Crystal, Space group, Theory, Remark, Result, experiment
CaFeH3, No. 221, r²SCAN, -, volumetric mass density 3.85 g/cc; energy of cohesion 3.10 eV atom⁻¹; electronic DOS g(EF) 0.134 per eV per atom, -
Li2AlF5, No. 12, r²SCAN, -, volumetric mass density 2.69 g/cc; formation energy with respect to competing phases 15 meV/atom; energy of cohesion 4.92 eV atom⁻¹, -
NaRaF3, No. 167, r2SCAN+rVV10, -, minimum optical phonon frequency at q = 0 -15 cm^-1; wavenumber of the highest vibrational mode at the Brillouin zone center with TO–LO splitting 443 cm^-1, -
P2S3, No. 5, r²SCAN, -, high-frequency dielectric constant ε∞ (r2SCAN) 5.72, -
SbBr3, No. 148, r2SCAN+rVV10, -, magnetic moment 0.00 μ_B/atom, -
LiScTeSe, No. 156, r2SCAN+rVV10, -, volumetric mass density 4.25 g/cc; formation energy with respect to competing phases 64 meV/atom; energy of cohesion 4.31 eV atom⁻¹, -
Pb2MgWO6, No. 146, HSE06, -, heat of formation -1.88 eV atom⁻¹, -
SnTaS2, P63/mmc, r2SCAN+rVV10, -, hyperbolic bandwidth 0.67 eV; C* value in CIELAB colour space 11; lightness in CIE L*a*b* colour space 70; a* value 7; color coordinate b* 8; smallest principal plasma frequency ħω_p 2.35 eV, -
Sr2LaSbO6, No. 14, r²SCAN, -, volumetric mass density 5.85 g/cc; formation energy with respect to competing phases -5 meV/atom; energy of cohesion 5.56 eV atom⁻¹, "Sr2LaSbO6 (cubic, Fm-3m): density = 5.91 g/cm³"
ScSeBr, No. 59, r2SCAN+D4, -, heat of formation -1.97 eV atom⁻¹, -
Rb3Ta3V2O14, No. 157, r²SCAN, -, mean atomic volume 14.1 A^3/atom, -
TiN, No. 194, "r2SCAN, harmonic", -, "r2SCAN wavenumber of the lowest Γ-point optical phonon (negative when imaginary) 116 cm^-1; highest zone-centre mode frequency from r²SCAN, neglecting LO–TO splitting 594 cm^-1; r2SCAN frequency of the softest cell-doubling mode (imaginary shown as negative) 65 cm^-1; r2SCAN imaginary soft-mode frequency (most negative value, 0 if none) 0 cm^-1; max. phonon freq. (r2SCAN) 614 cm^-1; first moment of the normalized r2SCAN phonon density of states 397 cm^-1", -
Rb4RaSrAg2, No. 160, r2SCAN+rVV10, -, magnetic moment 0.00 μ_B/atom, -
Li5N2H2Br, No. 139, r²SCAN, -, mean atomic volume 11.6 A^3/atom, -
K2YScO4, No. 12, r²SCAN, without LO-TO splitting, highest optical phonon frequency at Γ 523 cm^-1, -
rock-salt SnSb, Fm-3m, r²SCAN, -, "principal plasma energy ratio ħω_p,mid/ħω_p,max 1", -